The reaction MoCl3* → MoCl2* + Cl* (further dissociation; following MoCl5 → MoCl4* + Cl* and then MoCl4* → MoCl3* + Cl*; the grafted Mo is bonded to three Mo of the surface) on bare Mo(110) facet (surface supercell of 1.12 nm²) was studied in rev-vdW-DF2//r2SCAN+rVV10 (remark: not checked against measurements), where its reaction energy equals -0.55 eV and its E<sub>rxn</sub> to the product, at the best site located equals -0.88 eV.

the gas-phase reaction [BeI2]2 → 2 BeI2 was studied in a collision-limit estimate on ωB97M-V//PBE0-D3(BJ) (remark: not checked against measurements), where its upper-bound log10 k(p→∞) at 200 °C, with k in s⁻¹ equals 7.1, its upper-bound log10 k(p→∞) at 300 °C, with k in s⁻¹ equals 9.0 and its upper-bound log10 k(p→∞) at 400 °C, with k in s⁻¹ equals 10.3.

the reaction MoO(NH<sub>2</sub>)(g) + e⁻ → MoO⁻(g) + NH<sub>2</sub>(g) was studied in r2SCAN-D4//ωB97X-D3(BJ) (remark: not checked against measurements; a ground state's spin is unsure), where its E<sub>th</sub> (thermochemical, 0 K) equals 3.01 eV.

Within LDA, tetragonal (P42/nmc) Hf0.5Zr0.5O2 with Mg on 6.25% of the cation sites and compensating vacancies on 3.12% of the O sites (stress-free, one quasi-random Hf15Zr15Mg2O62 cell) (remark: the same calculation in r2SCAN+rVV10 missed its lab check) is found to have an energy above the polar orthorhombic phase (Pca2_1) of -9.2 meV per formula unit.

Manganese substituting for hafnium in monoclinic HfO<sub>2</sub> (space group P2<sub>1</sub>/c, #14) (charge 0, spin 3/2, about C1 symmetry, nucleus: O with 1 Mn at 1.84 Å and 2 Hf at 2.09 to 2.15 Å, 1.84 Å from the atom with the most spin) was studied in HSE06, where its spin-up minus spin-down p occupation in the atom's PAW sphere equals -0.007 electrons.

Within r2SCAN-D4/SMD//B3LYP-D4, the aqueous cleavage of the Ge-Si bond of GeH(SiH3)2-SiH3 (a cluster model of SiGe) by water (3 further explicit waters, in pure water, direct path with no adduct) (remark: this method missed its lab check) is found to have a G<sub>rel</sub> of the reactant complex (RC) at 25 °C, with the infinitely separated reactants set to zero of 21.0 kJ/mol, a relative Gibbs energy of the TS at 25 °C (Ge-O formation, Ge-Si cleavage and 4 H transfers, separated reactants = 0) of 190.4 kJ/mol and a relative Gibbs energy of the post-reaction complex (25 °C, separated reactants as zero) of 38.4 kJ/mol.

Within HSE06, carbon substituting for oxygen complexed with a vacancy on the oxygen sublattice in ordered Hf<sub>0.5</sub>Zr<sub>0.5</sub>O<sub>2</sub> (space group Pc, #7) (polar orthorhombic phase, Hf and Zr in alternate (001) planes, charge +1, spin 1/2, on the O site with 2 Hf and 2 Zr at a mean 2.19 Å and the O site with 2 Hf and 2 Zr at a mean 2.19 Å, about C1 symmetry, nucleus: O with 2 Hf at 2.03 to 2.21 Å and 1 Zr at 2.11 Å, 2.53 Å from the atom with the most spin) (remark: this charge is never the stable one) is found to have an isotropic ¹⁷O hyperfine constant A<sub>iso</sub> of -38.1 MHz, a ¹⁷O anisotropic HFCC A<sub>aniso</sub> (A∥ = A<sub>iso</sub> + 2A_aniso) of -11.8 MHz, a ¹⁷O NQCC of 1.92 MHz, an asymmetry parameter η of 0.21, a N↑ − N↓ in the atom's Voronoi cell of 0.075 electrons and a PAW-sphere s spin population of the atom of 0.005 electrons.

A Ga atom (neighbours O at 1.80, 1.85 and 1.86 Å; H at 1.63 Å; nearest metal Ga at 3.07 Å; 1.63 Å from the defect) at an O vacancy holding one H (charge 0; as H on metal; the missing O was bonded to 1 In and 2 Ga; nearest metals Ga at 1.9 Å, In at 1.9 Å, Ga at 2.1 Å, Ga at 3.1 Å and Ga at 3.6 Å) in In-Ga-Zn oxide (amorphous, 2:3:1 metal atomic ratio) was studied in LAK on r2SCAN geometries (remark: a learned potential made the glass; this form is never the stable one in HSE06), where its integrated s spin density within the atom's PAW sphere equals 0.037 electrons, its on-site p spin magnetisation within the PAW radius equals 0.049 electrons and its net spin of d character in the atom's projector augmented-wave sphere equals 0.007 electrons.

A Si atom (bonded to 2 F, and to O and Ir of the surface) of intact adsorbed SiF2 on Ir(111), with a quarter layer of O in fcc hollows (2×2) (coverage 0.98 per nm²) was studied in PBEsol ΔSCF on r2SCAN+rVV10 geometries (remark: its lab check passed, but had no case like this; a bond of the surface opens), where its Si 2p3/2 core-level binding energy relative to E<sub>F</sub> (calibrated against one experimental peak) equals 100.50 eV.

Within harmonic transition-state theory on optB88-vdW//rev-vdW-DF2, CH<sub>3</sub>N(CH)CH<sub>2</sub>CH<sub>2</sub>N(CH<sub>2</sub>)CH<sub>3</sub>* → CH<sub>3</sub>N(C)CH<sub>2</sub>CH<sub>2</sub>N(CH<sub>2</sub>)CH<sub>3</sub>* + H* on Al/Co-terminated CoAl(110) (remark: the same calculation in rev-vdW-DF2 missed its lab check on barriers) is found to have a log10 k<sub>f</sub>(200 °C) in s⁻¹ of 11.8, a log10 k<sub>f</sub>(300 °C) in s⁻¹ of 12.3, a log10 k<sub>f</sub>(400 °C) in s⁻¹ of 12.6 and a log10 of the site-normalized backward rate constant in s⁻¹ at unit coverages, 300 °C of -1.7.

the gas-phase reaction e + AlH<sub>3</sub>(OH<sub>2</sub>) → AlH<sub>2</sub>(OH<sub>2</sub>) + H⁺ + 2e was studied in ωB97M-V//ωB97X-D3(BJ) (remark: not checked against measurements), where its E<sub>th</sub> (thermochemical, 0 K) equals 17.26 eV.

Within transition-state theory on optB88-vdW//r2SCAN+rVV10 (no better than guessing on published processes), the initial uptake of MoOCl4 after the inhibitor butanal (100 Pa; a layer with a one-molecule gap in each cell wherever it stays) on clean (110) surface of molybdenum in comparison with amorphous SiO<sub>2</sub> bearing 4.1 OH per square nanometer (under 10 Pa of precursor) (remark: r2SCAN+rVV10 missed its lab check on sticking probabilities; first steps on ideal surfaces, not a film's selectivity; one patch of a glass that a learned potential made; the limits are for a further step that takes 1 s or no time; the slab has a lower form; this approach missed its lab check on selectivity; uptake on Mo(110) is rough) is found to have a lower limit of log10 of the uptake-rate ratio Mo(110)/SiO<sub>2</sub> at 400 °C of -2.6, a lower limit of log10 of the uptake-rate ratio Mo(110)/SiO<sub>2</sub> at 550 °C of -4.4, an upper bound of log_10(r_Mo(110)/r_SiO<sub>2</sub>), r = uptake rate, at 400 °C of 1.9 and an upper bound of log_10(r_Mo(110)/r_SiO<sub>2</sub>), r = uptake rate, at 550 °C of 2.4.

Within rev-vdW-DF2, substitutional F at the Ti site 5.1 Å below the Si/Ti-terminated TiSi(210) surface (axes b < c < a, F relaxes off the site) is found to have a F height above the topmost atoms of the clean surface of -4.19 angstrom, a F offset from the lattice site of 1.68 angstrom, a nearest-neighbor F–Ti distance of 2.13 angstrom, a nearest-neighbor F–Si distance of 2.37 angstrom, a Bader charge on F of -0.84 e and a largest shift in a host atom's position of 0.22 angstrom.

Within r2SCAN on HSE06 geometries, a vacancy on the nitrogen sublattice in BN (space group F-43m, #216) (charge +2, spin 1/2, about Td symmetry, nucleus: B with 4 N at 1.55 to 1.57 Å, 2.57 Å from the atom with the most spin, mean of 12 alike) (remark: in a test radical the isotropic part was over 25% off the all-electron value) is found to have an a<sub>iso</sub>(¹¹B) of 2.94 MHz and a ¹¹B anisotropic hyperfine constant b (A∥ = a + 2b) of 0.68 MHz.

the surface reaction CH<sub>2</sub>_ads → CH_ads + H_ads on single-crystal Cu(111) was studied in r2SCAN+rVV10//rev-vdW-DF2 (remark: not checked against measurements), where its ΔE<sub>r</sub> (each adsorbed species calculated separately) equals 0.36 eV.

a near-interface O vacancy in a-Al<sub>2</sub>O<sub>3</sub>/β-Ga<sub>2</sub>O<sub>3</sub>(-201) (0.8 Å into the β-Ga2O3 from interface 2, at a site bonded to 3 Ga) was studied in TASK (remark: one site in one model; includes a wider rearrangement of the stack; the same calculation in HSE06 missed its lab check), where its ε(+2/0) above the β-Ga<sub>2</sub>O<sub>3</sub> valence band maximum equals 2.37 eV.